Within OFR2, triclinic Sb6SeS5 in P1 (remark: doubtful: it includes the strain energy of another functional's geometry) is found to have an energy of mixing from SbSe and SbS in the Imm2 structure of 2.487 meV/atom.